Computed values

| Crystal | Symmetry | Method | Result |
|---|---|---|---|
| PbInF4 | P-1 | DFT-r2SCAN | per-atom electron population of the occupied In(5p) states 0.5; centroid of the occupied In 5p PDOS (E_VBM = 0) -4.67 eV; per-atom electron population of the occupied F(2p) states 5.6; centroid of the occupied F 2p PDOS (E_VBM = 0) -4.04 eV |
| Fe3Ta2V | R-3m | DFT-r2SCAN | bulk modulus K 206 GPa |
| F8Ga2InLi | P-3 | r2SCAN shifted to the HSE06 gap | direct absorption onset at α = 1 μm⁻¹ 5.33 eV; calculated E_onset − E_g 0.56 eV; direct absorption onset at α = 10 μm⁻¹ 5.36 eV; optical absorption coefficient for vertical transitions at a wavelength of 589 nm 0.00 per μm; ideal solar cell efficiency η (thickness L = 0.5 μm, direct absorption) 0.0 % |
| Al4Ni2Sc3 | P-6 | DFT-r2SCAN | shortest Ni–Al bond length 2.45 angstrom; shortest Sc–Ni bond length 2.63 angstrom; nearest-neighbour Al–Al distance 2.71 angstrom |
| Ag2F8Sr | I422 | DFT-r2SCAN | per-atom electron population of the occupied Ag(4d) states 8.9; centroid of the occupied Ag 4d PDOS (E_VBM = 0) -2.94 eV; per-atom electron population of the occupied F(2p) states 5.6; centroid of the occupied F 2p PDOS (E_VBM = 0) -2.01 eV |
| Cs3F7Mo | P4/mbm | r2SCAN+U | c-axis hole mass m_h,c 31 m_e |
| Ni6SrY12 | Im-3 | DFT-r2SCAN | mean Bader basin volume V_Bader of Y 25.2 Å^3; mean Bader basin volume V_Bader of Sr 26.9 Å^3; mean Bader basin volume V_Bader of Ni 28.2 Å^3 |
| InPb2S6U | R3 | r2SCAN+rVV10 | CBM effective mass 2.60 m_e |
| Br4Cl2Cs2Np | C2/m | DFT-HSE06 | calculated VBM–CBM gap 3.25 eV |
| ZrCuAl2 | P4/mmm | DFT-r2SCAN | density of states at the Fermi energy 0.36 per eV per atom |
| In2Pt2Zn | Immm | DFT-r2SCAN | interband contribution to ε_2 at 0.5 eV 39; interband contribution to ε_2 at 0.75 eV 26; interband contribution to ε_2 at 1 eV 25; interband contribution to ε_2 at 1.25 eV 15; interband contribution to ε_2 at 1.5 eV 10; interband contribution to ε_2 at 2 eV 7.8 |
| Au3Pd4Sc2 | C2/m | DFT-r2SCAN | shortest Sc–Pd bond length 2.78 angstrom; shortest Pd–Au bond length 2.80 angstrom; nearest-neighbour Au–Au distance 2.81 angstrom |
| Cs2F12KMn3 | C2/c | r2SCAN+U | V_zz(Cs) 4.88 ×10²¹ V/m²; quadrupole asymmetry parameter for cesium 0.58; absolute value of eQV_zz/h at the cesium nucleus 0.405 MHz; highest Cs NQR frequency 0.084 MHz; V_zz(K) 1.31 ×10²¹ V/m²; quadrupole asymmetry parameter for potassium 0.56 |
| CaAgZn | Ima2 | DFT-r2SCAN | nearest-neighbour Zn–Zn distance 2.60 angstrom; shortest Ag–Zn bond length 2.65 angstrom; shortest Ca–Zn bond length 3.13 angstrom |
| AlLaPt2Ti | I-4m2 | DFT-r2SCAN | shortest Pt–Al bond length 2.58 angstrom; shortest Ti–Pt bond length 2.58 angstrom; shortest La–Pt bond length 3.25 angstrom |
| NiO8P2Te | P-1 | r2SCAN+U | bandgap pressure coefficient α_P -78.5 meV/GPa; calculated change in band gap per unit volumetric strain 1.32 eV; calculated volume deformation potential of the minimum direct band gap 1.35 eV; logarithmic volume derivative of the magnetic moment 0.00; bulk modulus under hydrostatic loading 16.8 GPa |
| CaLa2NSb | P4/mmm | r2SCAN+rVV10 | Bader partial charge averaged over Ca sites 1.31 e; Bader partial charge averaged over La sites 1.30 e; Bader partial charge averaged over Sb sites -2.01 e; Bader partial charge averaged over N sites -1.90 e |
| HgCrNpO6 | C2/c | r2SCAN+U | depth of the other spin channel's band edge below the valence band maximum 0.65 eV; spin splitting between the conduction band edges 1.47 eV |
| Ba2Ir3Sn5 | Ibam | DFT-r2SCAN | per-atom electron population of the occupied Ba(5p) states 6.0; occupied Ba 5p band centre relative to E_F -13.31 eV; per-atom electron population of the occupied Ir(5d) states 8.3; occupied Ir 5d band centre relative to E_F -2.34 eV; per-atom electron population of the occupied Sn(5s) states 1.5; occupied Sn 5s band centre relative to E_F -7.52 eV |
| CsCoC4O4 | I-4 | DFT-r2SCAN | V_zz(Cs) -2.49 ×10²¹ V/m²; quadrupole asymmetry parameter for cesium 0.00; absolute value of eQV_zz/h at the cesium nucleus 0.206 MHz; highest Cs NQR frequency 0.044 MHz; V_zz(Co) 0.047 ×10²¹ V/m²; quadrupole asymmetry parameter for cobalt 0.00 |
| Eu4AsSe3 | I4/mmm | r2SCAN+rVV10 | Fermi-level DOS projected onto Eu 5d orbitals (per eV per Eu atom) 0.12; Fermi-level DOS projected onto Eu 4f orbitals (per eV per Eu atom) 2.05; Fermi-level DOS projected onto As 4s orbitals (per eV per As atom) 0.004; Fermi-level DOS projected onto As 4p orbitals (per eV per As atom) 0.28; Fermi-level DOS projected onto Se 4p orbitals (per eV per Se atom) 0.094 |
| CaCoO6Te | C2 | r2SCAN+U | hole effective mass at 11° from [101] 2.2 m_e; hole effective mass along b 3.1 m_e; hole effective mass at 12° from [10−1] 7.6 m_e |
| FeSbS | P21/c | DFT-r2SCAN | hole effective mass along b 1.7 m_e; hole effective mass at 16° from the a axis 1.7 m_e; hole eff. mass (16° from ab-plane normal) 2.9 m_e |
| C12H14Cl4CuF2N2 | P21/c | r2SCAN+rVV10 | formation energy from the elements -0.37 eV/atom |